Relaxed structures from a DFT study of Ga on Hf's site near the interface of amorphous HfO2 on amorphous In3GaZn2O8

They can include metastable forms and reference structures, such as a clean host or a free molecule. Learned potentials proposed many of the starting structures, and made any amorphous part.

A periodic cell (Ga11Hf39In30O160Zn20, charge -1), relaxed in r2SCAN:
260
Lattice="11 0 0 0 11 0 0 0 26.6804" pbc="T T T"
In 1.688 9.231 0.246
O 4.28 5.725 0.322
O 5.026 0.005 0.52
O 3.439 8.252 0.728
Ga 0.871 4.059 0.758
In 9.597 1.824 0.929
O 10.498 5.358 0.882
Zn 5.023 1.867 1.07
O 0.357 7.78 1.123
O 6.988 5.288 1.403
Zn 6.896 7.371 1.361
O 7.376 9.59 1.45
O 8.841 7.32 1.645
In 9.593 9.369 1.782
O 0.578 2.608 1.947
In 4.857 9.484 1.944
O 0.691 10.202 1.902
In 1.864 0.939 2
O 1.925 5.044 2.003
In 3.634 6.497 2.111
Zn 7.192 0.402 2.162
In 8.862 5.232 2.326
O 3.551 2.149 2.422
Zn 5.891 4.102 2.389
Ga 0.701 6.448 2.389
O 9.205 0.383 2.463
O 6.399 2.257 2.489
O 5.372 7.585 2.742
O 9.117 3.17 2.756
O 3.123 10.396 2.939
Zn 3.016 3.785 3.31
O 2.083 7.325 3.294
O 4.592 5 3.454
O 5.791 10.701 3.513
O 10.496 5.878 3.656
In 1.523 9.239 3.698
Zn 4.248 0.841 3.82
Zn 7.704 2.4 3.947
O 10.251 9.079 3.886
In 10.979 3.385 3.977
O 7.879 5.607 4.234
O 0.679 1.259 4.258
In 9.929 0.119 4.497
In 5.765 6.561 4.642
In 9.221 7.36 4.64
O 1.847 3.919 4.809
O 7.997 0.684 4.95
O 7.267 8.083 4.882
In 6.631 9.942 5.3
O 3.492 1.339 5.473
O 9.785 3.649 5.642
O 7.038 3.087 5.671
O 3.828 6.909 5.664
Ga 8.078 4.638 5.849
O 1.836 9.297 5.756
In 1.529 1.161 6.218
In 2.601 5.263 6.213
O 4.734 9.712 6.317
O 6.301 5.504 6.361
O 10.642 0.043 6.512
O 9.89 7.921 6.532
Ga 3.346 8.468 6.515
Ga 4.251 0.415 6.891
Zn 5.489 3.592 6.87
In 7.622 1.427 6.958
Zn 0.295 9.173 6.962
O 7.439 10.352 7.2
O 5.556 1.576 7.413
O 8.805 5.308 7.445
O 3.814 4.239 7.504
O 1.006 5.535 7.468
In 10.569 3.98 7.663
O 2.724 0.307 7.889
O 0.846 2.259 7.915
Ga 9.139 7.049 7.926
O 9.069 2.327 8.085
Zn 6.358 6.064 8.169
O 2.841 8.097 8.257
In 10.312 0.583 8.561
O 7.534 7.556 8.744
O 6.327 4.084 8.805
O 0.489 9.762 8.847
Zn 1.466 6.731 8.964
In 7.018 9.677 9.091
Zn 2.127 1.945 9.349
O 10.407 7.024 9.274
Zn 5.41 1.316 9.422
In 2.632 9.804 9.512
In 4.304 4.471 9.558
O 4.966 10.386 9.59
O 7.279 1.207 9.71
O 9.047 10.034 9.727
In 8.011 3.36 9.758
O 10.043 4.243 9.796
O 5.27 6.436 9.822
O 3.979 2.45 9.883
O 2.64 5.658 10.231
Ga 10.507 8.802 10.249
O 10.428 1.207 10.52
O 2.304 0.461 10.734
O 1.329 8.029 10.7
Ga 9.801 5.912 10.775
In 7.01 7.067 11.003
In 3.757 7.203 11.108
O 1.652 2.976 11.182
O 8.007 5.264 11.169
O 6.643 9.099 11.165
In 8.527 0.566 11.255
O 9.169 7.669 11.327
In 10.605 3.039 11.597
O 3.543 9.166 11.588
Ga 5.149 10.14 11.568
O 8.492 2.698 11.776
Zn 0.764 0.399 11.859
In 3.556 1.936 11.929
O 4.057 4.093 12.086
In 2.025 4.803 12.113
O 10.805 9.704 12.074
O 5.43 0.908 12.221
O 10.862 5.246 12.181
O 5.397 6.78 12.535
In 1.348 8.362 12.782
Zn 8.071 4.225 12.919
O 8.071 10.703 13.049
In 9.136 8.803 13.103
O 10.825 1.53 13.162
O 2.598 6.611 13.172
Ga 4.988 5.119 13.262
O 2.613 1.024 13.573
O 5.217 9.876 13.671
O 6.408 4.123 13.796
O 10.716 7.512 13.874
O 1.228 3.945 13.961
Zn 5.881 8.066 13.98
O 7.729 7.686 14.051
Hf 6.36 0.456 14.226
Zn 3.393 10.398 14.342
O 9.196 4.614 14.444
Hf 10.972 5.598 14.397
Zn 9.779 0.756 14.689
Hf 1.192 2.05 14.72
O 2.253 8.799 14.658
O 4.323 5.324 14.998
O 5.21 1.967 15.091
Hf 3.142 7.017 15.342
O 8.074 0.491 15.398
O 0.492 10.982 15.378
Zn 8.291 6.721 15.57
O 10.433 2.461 15.675
O 4.904 8.004 15.661
Hf 5.837 3.936 15.78
O 1.49 5.942 15.829
O 5.85 10.803 16.177
O 2.457 2.433 16.258
O 10.004 5.967 16.289
O 3.122 10.775 16.283
O 7.497 2.848 16.395
O 6.948 5.496 16.407
Hf 9.276 3.892 16.498
Hf 1.378 9.774 16.671
Hf 4.36 1.253 16.87
O 7.646 7.998 17.013
Hf 5.816 8.974 17.189
Hf 7.806 0.972 17.338
O 4.702 3.417 17.346
O 2.531 7.874 17.261
O 10.817 8.343 17.331
O 0.125 4.102 17.647
O 9.504 10.759 17.646
Hf 0.669 6.472 17.671
Hf 2.01 3.344 17.963
O 5.983 1.309 18.347
O 9.244 2.141 18.279
O 8.58 4.678 18.29
Hf 9.059 8.869 18.29
Hf 7.07 6.087 18.372
O 5.311 7.445 18.424
O 4.489 9.944 18.526
O 7.236 10.061 18.495
O 1.306 10.675 18.474
O 3.398 1.907 18.692
O 2.2 5.232 18.695
Hf 10.492 0.62 19.244
O 0.943 2.105 19.15
O 5.912 4.912 19.321
O 10.693 5.899 19.435
Hf 3.581 8.172 19.352
Hf 5.3 3.051 19.466
Hf 9.995 3.772 19.526
O 8.376 7.285 19.453
O 1.47 7.757 19.662
O 10.008 9.55 19.966
Hf 5.909 10.674 20.038
Hf 2.528 0.677 20.077
O 6.923 2.656 20.518
Hf 1.468 5.81 20.63
O 4.592 1.058 20.738
O 9.838 2.003 20.739
O 3.571 6.625 20.663
O 2.72 9.706 20.725
O 8.867 4.738 20.938
Ga 9.33 6.546 20.921
O 5.084 9.026 20.916
O 0.648 0.203 21.004
O 0.577 3.974 20.991
O 4.26 3.689 21.122
Hf 0.68 9.071 21.157
O 7.369 10.61 21.353
O 2.348 1.893 21.727
O 0.019 7.006 21.767
Hf 0.372 2.141 22.076
Hf 7.572 3.636 22.092
Hf 4.334 5.484 22.186
O 8.215 7.478 22.15
O 6.325 5.271 22.3
O 2.19 5.651 22.528
Hf 4.2 2.144 22.646
Hf 3.88 9.111 22.585
Hf 8.243 9.441 22.617
O 1.933 8.529 22.785
O 10.252 9.423 22.776
O 4.2 0.008 23.105
O 6.229 2.423 23.295
O 8.944 2.527 23.347
O 4.769 7.353 23.296
O 8.495 5.075 23.47
O 3.986 4.042 23.599
O 0.64 0.65 23.737
O 0.51 3.221 23.817
Hf 7.179 6.57 23.78
Hf 1.268 6.862 23.806
O 7.232 8.653 24.191
O 8.598 10.868 24.247
O 3.268 1.822 24.572
Hf 9.779 4.056 24.589
Hf 7.534 1.673 24.699
Hf 10.499 10.244 24.677
O 10.789 5.902 24.836
O 6.126 0.17 24.922
O 3.686 9.18 24.852
O 5.685 5.716 24.994
O 2.712 6.315 25.046
O 0.556 8.487 25.224
Hf 4.129 0.085 25.256
Hf 1.231 1.843 25.291
Hf 3.91 4.271 25.585
O 8.231 6.432 25.635
Hf 4.417 7.346 25.579
O 8.161 3.364 25.702
Hf 7.281 9.833 26.029
O 10.839 0.539 26.203
O 10.691 3.06 26.228
Zn 6.869 4.708 26.241
O 9.282 9.136 26.222
O 2.22 3.475 26.315
Hf 9.964 7.084 26.344
O 5.338 3.126 26.351
O 2.375 0.297 26.504
O 5.987 8.274 26.509
O 7.913 0.859 26.668

A periodic cell (Ga11Hf39In30O160Zn20, charge +1), relaxed in r2SCAN:
260
Lattice="11 0 0 0 11 0 0 0 26.6804" pbc="T T T"
In 1.737 9.188 0.244
O 4.341 5.687 0.296
O 5.067 10.97 0.505
Ga 0.833 4.048 0.736
O 3.506 8.225 0.696
O 10.435 5.292 0.808
In 9.631 1.778 0.966
O 0.439 7.669 1.045
Zn 5.051 1.84 1.078
O 7.005 5.265 1.392
Zn 6.899 7.358 1.417
O 8.856 7.281 1.458
O 7.43 9.608 1.452
In 9.605 9.335 1.765
O 0.574 2.564 1.889
O 0.698 10.127 1.875
In 1.861 0.899 1.993
O 1.917 5.023 1.966
In 4.848 9.479 1.96
In 3.666 6.464 2.078
Zn 7.215 0.368 2.272
In 8.882 5.225 2.313
O 3.553 2.119 2.408
Zn 5.934 4.089 2.446
Ga 0.753 6.439 2.412
O 9.232 0.349 2.477
O 6.43 2.24 2.482
O 5.386 7.576 2.738
O 9.142 3.157 2.756
O 3.114 10.377 2.933
Zn 3.028 3.76 3.296
O 2.136 7.324 3.27
O 4.595 4.99 3.443
O 5.777 10.678 3.531
O 10.489 5.915 3.62
In 1.527 9.218 3.72
Zn 4.233 0.826 3.833
O 10.249 9.035 3.862
Zn 7.734 2.406 3.962
In 10.984 3.334 3.982
O 0.684 1.224 4.24
O 7.883 5.604 4.215
In 9.929 0.075 4.518
In 5.752 6.566 4.658
In 9.225 7.342 4.69
O 1.841 3.931 4.773
O 7.995 0.669 4.941
O 7.269 8.083 4.86
In 6.627 9.929 5.333
O 3.482 1.329 5.479
O 9.784 3.647 5.631
O 7.037 3.086 5.665
O 3.822 6.907 5.673
Ga 8.074 4.639 5.844
O 1.832 9.282 5.768
In 1.524 1.144 6.23
In 2.589 5.254 6.213
O 4.729 9.708 6.333
O 6.309 5.505 6.357
O 10.644 0.035 6.519
Ga 3.346 8.46 6.539
O 9.887 7.941 6.556
Ga 4.247 0.415 6.906
Zn 5.488 3.593 6.878
In 7.619 1.431 6.96
Zn 0.309 9.17 6.999
O 7.447 10.358 7.214
O 5.554 1.579 7.414
O 8.814 5.323 7.425
O 3.809 4.239 7.499
O 0.996 5.536 7.466
In 10.559 3.981 7.668
O 2.718 0.306 7.898
O 0.838 2.258 7.917
Ga 9.136 7.055 7.946
O 9.062 2.334 8.089
Zn 6.355 6.07 8.17
O 2.823 8.104 8.277
In 10.299 0.59 8.573
O 6.321 4.097 8.803
O 7.527 7.561 8.752
O 0.48 9.774 8.872
Zn 1.45 6.73 8.972
In 7.014 9.684 9.105
O 10.403 7.029 9.291
Zn 5.402 1.337 9.427
Zn 2.117 1.961 9.357
In 2.62 9.82 9.53
In 4.292 4.487 9.554
O 4.965 10.404 9.595
O 7.271 1.232 9.726
O 9.037 10.046 9.746
In 7.995 3.371 9.774
O 10.024 4.258 9.802
O 5.257 6.448 9.818
O 3.97 2.469 9.89
O 2.629 5.671 10.244
Ga 10.495 8.81 10.27
O 10.415 1.216 10.533
O 2.292 0.482 10.748
O 1.31 8.033 10.729
Ga 9.787 5.922 10.796
In 6.994 7.075 11.006
In 3.745 7.225 11.097
O 1.641 3 11.193
O 7.992 5.274 11.186
O 6.633 9.109 11.18
In 8.513 0.581 11.268
O 9.159 7.68 11.341
In 10.593 3.055 11.586
O 3.532 9.185 11.59
Ga 5.138 10.158 11.566
O 8.483 2.715 11.804
Zn 0.747 0.407 11.866
In 3.54 1.958 11.936
O 4.038 4.106 12.118
In 2.01 4.828 12.126
O 10.787 9.716 12.108
O 5.419 0.928 12.237
O 10.838 5.252 12.212
O 5.373 6.79 12.536
In 1.316 8.356 12.806
Zn 8.066 4.245 12.942
In 9.114 8.811 13.115
O 8.053 10.721 13.069
O 10.818 1.557 13.171
O 2.585 6.631 13.213
Ga 4.973 5.137 13.278
O 2.603 1.056 13.593
O 5.194 9.893 13.67
O 6.404 4.164 13.837
O 10.69 7.508 13.915
O 1.229 3.984 13.982
Zn 5.858 8.085 13.963
O 7.703 7.707 14.065
Hf 6.349 0.469 14.209
Zn 3.371 10.409 14.322
Hf 10.945 5.597 14.434
O 9.131 4.699 14.505
Zn 9.75 0.832 14.68
Hf 1.173 2.088 14.714
O 2.209 8.827 14.692
O 4.331 5.348 15.034
O 5.222 2.002 15.12
Hf 3.128 7.03 15.347
O 0.464 0.057 15.412
O 8.059 0.557 15.407
Zn 8.288 6.71 15.551
O 10.402 2.576 15.665
O 4.889 8.016 15.658
Hf 5.823 3.954 15.798
O 1.479 5.955 15.87
O 5.839 10.804 16.16
O 2.459 2.439 16.25
O 3.118 10.78 16.28
O 9.99 5.979 16.377
O 7.471 2.877 16.479
O 7.035 5.444 16.488
Hf 9.234 3.933 16.581
Hf 1.36 9.813 16.645
Hf 4.346 1.249 16.849
O 7.647 8.01 17
Hf 5.823 8.982 17.163
Hf 7.804 0.996 17.342
O 2.54 7.879 17.289
O 10.836 8.372 17.323
O 4.647 3.479 17.378
O 9.515 10.779 17.638
O 0.138 4.13 17.685
Hf 0.682 6.51 17.687
Hf 2.058 3.37 17.941
Hf 9.06 8.896 18.248
O 5.948 1.317 18.318
O 9.29 2.155 18.264
Hf 7.058 6.099 18.414
O 5.331 7.438 18.419
O 8.593 4.66 18.532
O 4.5 9.939 18.514
O 7.245 10.09 18.483
O 1.302 10.733 18.469
O 3.38 1.919 18.689
O 2.201 5.248 18.724
Hf 10.501 0.627 19.228
O 0.916 2.18 19.156
Hf 3.591 8.179 19.318
Hf 5.27 3.051 19.425
O 5.928 4.915 19.407
O 8.388 7.314 19.423
Hf 10.153 3.752 19.509
O 10.684 5.909 19.512
O 1.478 7.762 19.669
O 10.034 9.526 19.95
Hf 5.921 10.694 20.019
Hf 2.525 0.687 20.077
O 6.957 2.577 20.417
Hf 1.52 5.836 20.646
O 4.585 1.069 20.723
O 3.611 6.642 20.658
O 2.741 9.723 20.709
O 9.819 2.066 20.754
Ga 9.442 6.739 20.852
O 5.127 9.048 20.901
O 0.639 0.228 20.997
O 0.586 4.007 21.043
O 4.292 3.668 21.119
Hf 0.717 9.1 21.167
O 7.385 10.673 21.348
O 8.927 4.923 21.386
O 2.335 1.909 21.724
O 0.089 7.053 21.798
Hf 7.499 3.399 22.046
Hf 0.358 2.155 22.102
O 8.224 7.555 22.065
Hf 4.405 5.468 22.152
O 6.425 5.136 22.375
O 2.28 5.636 22.518
Hf 4.16 2.124 22.642
Hf 3.943 9.1 22.568
Hf 8.249 9.496 22.608
O 1.998 8.542 22.784
O 10.261 9.442 22.759
O 8.938 5.154 22.862
O 4.198 0.008 23.096
O 6.232 2.323 23.224
O 4.892 7.315 23.223
O 8.935 2.544 23.334
O 4.061 4.039 23.594
O 0.635 0.645 23.725
Hf 7.231 6.591 23.662
O 0.487 3.222 23.827
Hf 1.369 6.852 23.806
O 7.245 8.622 24.17
O 8.619 10.861 24.249
O 3.25 1.819 24.565
Hf 9.771 4.129 24.619
Hf 7.556 1.649 24.707
Hf 10.521 10.212 24.673
O 3.8 9.147 24.816
O 6.144 0.161 24.913
O 0.005 5.826 24.881
O 5.819 5.779 24.995
O 2.833 6.288 25.011
Hf 4.142 0.074 25.247
O 8.538 6.114 25.159
O 0.592 8.455 25.207
Hf 1.206 1.824 25.28
O 8.061 3.453 25.532
Hf 3.849 4.263 25.566
Hf 4.529 7.328 25.566
Hf 7.298 9.837 26.043
O 10.858 0.497 26.206
O 10.608 3.027 26.17
O 9.286 9.07 26.159
O 5.286 3.097 26.325
O 2.163 3.476 26.275
Zn 6.729 4.615 26.282
Hf 10.047 7.05 26.295
O 2.396 0.253 26.486
O 6.088 8.238 26.518
O 7.955 0.897 26.636

A periodic cell (Ga11Hf39In30O160Zn20, net moment 1 μB), relaxed in r2SCAN:
260
Lattice="11 0 0 0 11 0 0 0 26.6804" pbc="T T T"
In 1.732 9.242 0.244
O 4.266 5.699 0.324
O 5.058 10.968 0.508
O 3.484 8.248 0.73
Ga 0.887 4.06 0.756
O 10.498 5.342 0.835
In 9.585 1.841 0.924
Zn 5.025 1.846 1.066
O 0.44 7.734 1.088
O 7.006 5.297 1.363
Zn 6.899 7.381 1.368
O 7.369 9.575 1.444
O 8.87 7.315 1.513
In 9.58 9.383 1.767
O 0.573 2.61 1.937
O 0.691 10.171 1.887
In 1.838 0.934 2.038
O 1.931 5.036 2.01
In 4.853 9.492 1.981
In 3.653 6.48 2.12
Zn 7.195 0.394 2.169
In 8.878 5.241 2.298
O 3.551 2.133 2.413
Zn 5.923 4.11 2.375
Ga 0.737 6.445 2.408
O 9.208 0.385 2.455
O 6.41 2.259 2.467
O 9.119 3.177 2.74
O 5.388 7.581 2.735
O 3.115 10.392 2.945
Zn 3.042 3.769 3.318
O 2.111 7.329 3.299
O 4.614 4.99 3.445
O 5.793 10.709 3.519
O 10.487 5.907 3.63
In 1.517 9.232 3.708
Zn 4.246 0.844 3.828
Zn 7.707 2.403 3.94
O 10.239 9.065 3.862
In 10.985 3.368 3.97
O 0.694 1.232 4.234
O 7.887 5.612 4.211
In 9.928 0.106 4.5
In 5.773 6.562 4.648
In 9.225 7.357 4.669
O 1.851 3.923 4.796
O 8 0.686 4.943
O 7.272 8.092 4.859
In 6.637 9.945 5.312
O 3.492 1.344 5.476
O 9.794 3.647 5.626
O 7.045 3.09 5.662
O 3.836 6.909 5.661
Ga 8.086 4.64 5.835
O 1.838 9.291 5.758
In 1.533 1.153 6.22
In 2.606 5.26 6.215
O 4.736 9.716 6.311
O 6.321 5.509 6.356
O 10.65 0.044 6.506
O 9.896 7.938 6.542
Ga 3.353 8.466 6.518
Ga 4.255 0.418 6.897
Zn 5.5 3.596 6.873
In 7.628 1.433 6.958
Zn 0.311 9.175 6.98
O 7.451 10.357 7.201
O 5.563 1.579 7.409
O 8.827 5.318 7.421
O 3.826 4.246 7.503
O 1.01 5.539 7.463
In 10.576 3.981 7.661
O 2.727 0.304 7.889
O 0.853 2.26 7.911
Ga 9.149 7.052 7.934
O 9.078 2.334 8.08
Zn 6.364 6.067 8.169
O 2.841 8.101 8.257
In 10.315 0.588 8.563
O 7.541 7.557 8.743
O 6.337 4.09 8.8
O 0.494 9.77 8.855
Zn 1.47 6.732 8.967
In 7.027 9.678 9.093
O 10.418 7.028 9.279
Zn 5.418 1.323 9.423
Zn 2.13 1.95 9.352
In 2.637 9.808 9.519
In 4.31 4.475 9.56
O 4.976 10.391 9.586
O 7.288 1.219 9.705
O 9.053 10.04 9.729
In 8.017 3.367 9.761
O 10.047 4.251 9.793
O 5.275 6.44 9.819
O 3.985 2.455 9.881
O 2.645 5.665 10.235
Ga 10.512 8.807 10.257
O 10.434 1.21 10.523
O 2.309 0.468 10.739
O 1.334 8.036 10.709
Ga 9.808 5.917 10.781
In 7.014 7.07 11.003
In 3.763 7.21 11.106
O 1.659 2.984 11.183
O 8.014 5.268 11.171
O 6.649 9.102 11.166
In 8.53 0.574 11.254
O 9.176 7.674 11.331
In 10.612 3.044 11.592
O 3.551 9.173 11.588
Ga 5.156 10.146 11.564
O 8.5 2.705 11.779
Zn 0.768 0.404 11.864
In 3.562 1.941 11.93
O 4.061 4.098 12.088
In 2.03 4.81 12.117
O 10.809 9.709 12.087
O 5.438 0.911 12.221
O 10.864 5.247 12.19
O 5.4 6.783 12.534
In 1.346 8.36 12.793
Zn 8.085 4.232 12.923
O 8.071 10.71 13.047
In 9.137 8.808 13.107
O 10.834 1.542 13.168
O 2.603 6.617 13.187
Ga 4.995 5.121 13.262
O 2.621 1.036 13.582
O 5.219 9.882 13.675
O 6.417 4.126 13.793
O 10.715 7.509 13.888
O 1.238 3.957 13.968
Zn 5.881 8.071 13.975
O 7.73 7.697 14.058
Hf 6.369 0.456 14.22
Zn 3.395 10.402 14.341
Hf 10.972 5.595 14.408
O 9.187 4.636 14.464
Zn 9.781 0.783 14.687
Hf 1.2 2.062 14.723
O 2.248 8.804 14.675
O 4.338 5.327 15.004
O 5.22 1.972 15.09
Hf 3.146 7.012 15.342
O 0.493 0.007 15.391
O 8.084 0.488 15.4
Zn 8.3 6.717 15.562
O 10.437 2.494 15.681
O 4.906 8.005 15.659
Hf 5.853 3.934 15.772
O 1.492 5.945 15.846
O 5.857 10.808 16.181
O 2.461 2.445 16.27
O 10.006 5.964 16.32
O 3.126 10.784 16.286
O 7.506 2.842 16.408
O 6.984 5.476 16.42
Hf 9.27 3.901 16.529
Hf 1.379 9.782 16.661
Hf 4.369 1.258 16.863
O 7.649 7.99 17.017
Hf 5.823 8.976 17.18
Hf 7.819 0.966 17.338
O 4.728 3.416 17.348
O 2.545 7.876 17.278
O 10.823 8.346 17.331
O 0.111 4.097 17.69
Hf 0.664 6.477 17.677
O 9.518 10.754 17.655
Hf 2 3.341 17.974
O 9.252 2.134 18.3
Hf 9.063 8.865 18.29
O 5.997 1.308 18.353
O 8.566 4.666 18.355
Hf 7.063 6.093 18.375
O 5.311 7.446 18.419
O 4.493 9.943 18.53
O 7.245 10.056 18.486
O 1.319 10.661 18.482
O 3.412 1.92 18.695
O 2.199 5.234 18.699
O 0.956 2.084 19.16
Hf 10.499 0.612 19.254
O 5.902 4.917 19.331
Hf 3.569 8.172 19.314
Hf 5.304 3.048 19.44
O 10.682 5.901 19.459
O 8.375 7.28 19.456
Hf 9.99 3.768 19.558
O 1.458 7.755 19.658
O 10.009 9.538 19.982
Hf 5.928 10.672 20.031
Hf 2.545 0.661 20.059
O 6.945 2.673 20.519
Hf 1.47 5.812 20.62
O 4.616 1.059 20.736
O 3.57 6.643 20.657
O 2.747 9.69 20.722
O 9.855 1.996 20.761
Ga 9.345 6.566 20.921
O 5.131 9.036 20.932
O 0.672 0.193 21.007
O 0.605 3.966 20.983
O 4.27 3.679 21.106
O 8.927 4.748 21.072
Hf 0.699 9.072 21.156
O 7.417 10.662 21.318
O 2.373 1.882 21.714
O 0.036 7.009 21.787
Hf 0.408 2.142 22.067
Hf 7.537 3.638 22.08
Hf 4.329 5.46 22.137
O 8.211 7.509 22.133
O 6.338 5.3 22.248
O 2.207 5.641 22.513
Hf 4.209 2.128 22.635
Hf 3.916 9.103 22.571
Hf 8.276 9.484 22.578
O 1.964 8.523 22.787
O 10.28 9.425 22.782
O 4.205 10.997 23.102
O 6.235 2.433 23.296
O 4.849 7.339 23.283
O 8.926 2.611 23.352
O 3.997 4.035 23.574
O 0.657 0.653 23.739
O 8.415 5.178 23.669
Hf 7.035 6.685 23.693
O 0.527 3.218 23.813
Hf 1.281 6.86 23.776
O 7.208 8.735 24.132
O 8.623 10.914 24.222
O 3.285 1.822 24.569
Hf 9.815 4.04 24.612
Hf 7.538 1.688 24.709
Hf 10.507 10.253 24.675
O 10.797 5.906 24.827
O 6.133 0.195 24.913
O 3.718 9.162 24.852
O 5.679 5.694 24.997
O 2.731 6.306 25.013
Hf 4.141 0.076 25.248
O 0.569 8.479 25.236
Hf 1.253 1.83 25.297
O 8.244 6.442 25.498
Hf 3.919 4.253 25.558
Hf 4.414 7.325 25.611
O 8.201 3.351 25.753
Hf 7.275 9.846 26.015
O 10.855 0.531 26.211
O 10.712 3.046 26.213
Zn 6.837 4.653 26.218
O 9.278 9.127 26.187
O 5.349 3.097 26.327
O 2.228 3.476 26.307
Hf 10.069 7.117 26.338
O 6.069 8.204 26.436
O 2.397 0.294 26.503
O 7.92 0.844 26.664
